Calculated properties

Compound & Space group & Case & Method & Result \\
\hline
hexagonal Hf₃Co₃GeSi₂ & P-6 & - & PET-OMat-S (machine-learned potential) & second-order elastic constant C44 121.1 GPa; isotropic Poisson ratio (VRH) 0.285; isotropic aggregate V_P 5.239 km/s; transverse sound velocity v_t of the polycrystalline aggregate 2.874 km/s; elastic Debye temperature θ_D 389.4 K \\
hexagonal Zr₂ScN & P6₃/mmc & - & SevenNet-0 (machine-learned potential) & second-order elastic constant C44 20.40 GPa; isotropic Poisson ratio (VRH) 0.366; isotropic aggregate V_P 4.969 km/s; transverse sound velocity v_t of the polycrystalline aggregate 2.284 km/s; elastic Debye temperature θ_D 288.1 K \\
tetragonal B₂PSb & I-42d & - & PET-MAD-S 1.6 (machine-learned potential) & second-order elastic constant C44 147.0 GPa; isotropic Poisson ratio (VRH) 0.165; estimated Vickers hardness (empirical correlation) 18.00 GPa; isotropic aggregate V_P 7.702 km/s; transverse sound velocity v_t of the polycrystalline aggregate 4.879 km/s; elastic Debye temperature θ_D 656.0 K \\
L12 VRh₃ & - & - & HSE06 & second-order elastic constant C44 226.9 GPa; isotropic Poisson ratio (VRH) 0.241; isotropic aggregate V_P 6.918 km/s; transverse sound velocity v_t of the polycrystalline aggregate 4.039 km/s; elastic Debye temperature θ_D 564.2 K \\
tetragonal LiZn₂AlO₄ & I-42m & - & MACE-MPA-0 (machine-learned potential) & second-order elastic constant C44 83.16 GPa; isotropic Poisson ratio (VRH) 0.310; isotropic aggregate V_P 6.602 km/s; transverse sound velocity v_t of the polycrystalline aggregate 3.465 km/s; elastic Debye temperature θ_D 511.9 K \\
Ba2SnBi5 & I4mm & on the lattice of Ba2AlBi5 & PET-OMat-S (machine-learned potential) & second-order elastic constant C44 12.34 GPa; isotropic Poisson ratio (VRH) 0.346; isotropic aggregate V_P 2.315 km/s; transverse sound velocity v_t of the polycrystalline aggregate 1.125 km/s; elastic Debye temperature θ_D 115.3 K \\
trigonal Cu₂TiN₂ & P-3m1 & - & SevenNet-0 (machine-learned potential) & second-order elastic constant C44 44.58 GPa; isotropic Poisson ratio (VRH) 0.352; isotropic aggregate V_P 5.862 km/s; transverse sound velocity v_t of the polycrystalline aggregate 2.800 km/s; elastic Debye temperature θ_D 429.4 K \\
BaCrPO6 & P312 & on the lattice of BaMoPO6 & PBEsol & second-order elastic constant C44 34.37 GPa; largest single-site spin moment (m_max) 1.093 Bohr magnetons; isotropic Poisson ratio (VRH) 0.274; isotropic aggregate V_P 5.834 km/s; transverse sound velocity v_t of the polycrystalline aggregate 3.256 km/s; elastic Debye temperature θ_D 453.1 K \\
hexagonal V₂GaGe & P6₃/mmc & - & PET-OMAD-S (machine-learned potential) & second-order elastic constant C44 131.1 GPa; isotropic Poisson ratio (VRH) 0.276 \\
tetragonal ordered Ge₀.₅Sn₀.₅Te & P4/mmm & - & LDA & second-order elastic constant C44 21.49 GPa; isotropic Poisson ratio (VRH) 0.225; isotropic aggregate V_P 4.021 km/s; transverse sound velocity v_t of the polycrystalline aggregate 2.396 km/s; elastic Debye temperature θ_D 258.5 K \\
rhombohedral Cd₂Hg₅S₄Se₃ & R3m & - & PET-OMat-S (machine-learned potential) & second-order elastic constant C44 13.52 GPa; isotropic Poisson ratio (VRH) 0.347; isotropic aggregate V_P 3.174 km/s; transverse sound velocity v_t of the polycrystalline aggregate 1.538 km/s; elastic Debye temperature θ_D 168.8 K \\
tetragonal CdZnSnSe₄ & I-4 & - & PET-OMat-S (machine-learned potential) & second-order elastic constant C44 22.58 GPa; isotropic Poisson ratio (VRH) 0.259; isotropic aggregate V_P 3.123 km/s; transverse sound velocity v_t of the polycrystalline aggregate 1.781 km/s; elastic Debye temperature θ_D 192.9 K \\
tetragonal ZrGaCd₂ & I4/mmm & - & PET-OMAD-S (machine-learned potential) & second-order elastic constant C44 22.84 GPa; isotropic Poisson ratio (VRH) 0.405 \\
rhombohedral K₂CdSnI₆ & R3 & - & PET-OMAD-S (machine-learned potential) & second-order elastic constant C44 7.14 GPa; isotropic Poisson ratio (VRH) 0.355; isotropic aggregate V_P 2.519 km/s; transverse sound velocity v_t of the polycrystalline aggregate 1.196 km/s; elastic Debye temperature θ_D 116.3 K \\
trigonal ZnSnSeTe & P3m1 & - & rVV10 & second-order elastic constant C44 6.99 GPa; isotropic Poisson ratio (VRH) 0.323 \\
BaScCoO6 & P312 & - & MACE-MPA-0 (machine-learned potential) & second-order elastic constant C44 30.78 GPa; isotropic Poisson ratio (VRH) 0.400; isotropic aggregate V_P 5.255 km/s; transverse sound velocity v_t of the polycrystalline aggregate 2.146 km/s; elastic Debye temperature θ_D 295.4 K \\
tetragonal ordered CsCaP₀.₅As₀.₅ & P4mm & - & MACE-MPA-0 (machine-learned potential) & second-order elastic constant C44 7.71 GPa; isotropic Poisson ratio (VRH) 0.293; isotropic aggregate V_P 3.314 km/s; transverse sound velocity v_t of the polycrystalline aggregate 1.794 km/s; elastic Debye temperature θ_D 181.9 K \\
rhombohedral BeHg₃S₂Se₂ & R3m & - & PET-MAD-S 1.6+D3(BJ) (machine-learned potential) & second-order elastic constant C44 14.81 GPa; isotropic Poisson ratio (VRH) 0.371; isotropic aggregate V_P 3.306 km/s; transverse sound velocity v_t of the polycrystalline aggregate 1.496 km/s; elastic Debye temperature θ_D 173.7 K \\
Na2Nb2Se3S & P3m1 & - & MACE-MPA-0 (machine-learned potential) & second-order elastic constant C44 35.42 GPa; isotropic Poisson ratio (VRH) 0.253; isotropic aggregate V_P 5.062 km/s; transverse sound velocity v_t of the polycrystalline aggregate 2.910 km/s; elastic Debye temperature θ_D 353.2 K \\
Nb4Ru5Al & P4/mmm & - & PET-OMat-S (machine-learned potential) & second-order elastic constant C44 70.29 GPa; isotropic Poisson ratio (VRH) 0.375; isotropic aggregate V_P 5.571 km/s; transverse sound velocity v_t of the polycrystalline aggregate 2.495 km/s; elastic Debye temperature θ_D 335.3 K \\
tetragonal MnNi₂In₃ & P4/mmm & - & MACE-MPA-0 (machine-learned potential) & second-order elastic constant C44 52.60 GPa; maximum phonon frequency at Γ (simulation cell) 164.5 cm-1; isotropic Poisson ratio (VRH) 0.360; isotropic aggregate V_P 3.894 km/s; transverse sound velocity v_t of the polycrystalline aggregate 1.823 km/s; elastic Debye temperature θ_D 240.6 K \\
trigonal K₂PbMnV₂O₈ & P-3m1 & - & PET-OMat-S (machine-learned potential) & second-order elastic constant C44 19.40 GPa; isotropic Poisson ratio (VRH) 0.317; isotropic aggregate V_P 4.722 km/s; transverse sound velocity v_t of the polycrystalline aggregate 2.444 km/s; elastic Debye temperature θ_D 329.3 K \\
trigonal BaCuTeO₆ & P312 & - & MACE-MPA-0 (machine-learned potential) & second-order elastic constant C44 25.69 GPa; isotropic Poisson ratio (VRH) 0.326; isotropic aggregate V_P 4.876 km/s; transverse sound velocity v_t of the polycrystalline aggregate 2.478 km/s; elastic Debye temperature θ_D 332.7 K \\
Rb2PbBr2I2 & I4/mmm & - & WC & second-order elastic constant C44 -0.90 GPa \\